Calculated properties

When Fe2O3 in Cmc21 is calculated with PBE+U, the energy of formation is -1.61 eV per atom. As measured, Fe2O3 (hematite, R-3c) has a formation enthalpy of -830.5 kJ/mol (298 K).
When ZnBe2Pd2S5 in I-4m2 is calculated with r²SCAN, the energy of formation is -0.84 eV per atom.
When MgCoB2O5 in P-1 is calculated with r²SCAN+U, the energy of formation is -2.50 eV per atom.
We ran PBEsol on V9As in R-3m and found that its energy of formation is -0.14 eV per atom.
We ran PBE on YIrPtSi2 in P4/nmm and found that its energy of formation is -1.11 eV per atom.
When CuBeScTe3 in R3m is calculated with r²SCAN, the energy of formation is -0.73 eV per atom.
When Ba2BeSi2O7 in P-421m is calculated with r²SCAN, the energy of formation is -3.15 eV per atom.
When Ag4SrCu2O8 in I4/mmm is calculated with r²SCAN, the energy of formation is -0.68 eV per atom.
When Tl2ZnF4 in I4/mmm is calculated with r²SCAN, the energy of formation is -2.22 eV per atom.
We ran r²SCAN on beta1-Ni3Si and found that its energy of formation is -0.44 eV per atom. Experimentally, Ni3Si (Pm-3m) has a formation enthalpy of -35.5 kcal/mol (298 K).
We ran r²SCAN on 3R-AgScO2 and found that its energy of formation is -2.51 eV per atom.
When Li2NiMn2TiO8 in C2/m is calculated with r²SCAN+U, the energy of formation is -2.22 eV per atom.
We ran HSE06 on KHgSb in P63/mmc and found that its energy of formation is -0.44 eV per atom.
When Ba2SeBr3 in P-1 is calculated with rev-vdW-DF2, the energy of formation is -2.08 eV per atom.
We ran PBE on Hf4TiGa3 in I4/mcm and found that its energy of formation is -0.43 eV per atom.
We ran r²SCAN on lawrencite (FeCl2) in R-3m and found that its energy of formation is -1.10 eV per atom. Experiment gives it a formation enthalpy of -341.8 kJ/mol (lawrencite, 298 K).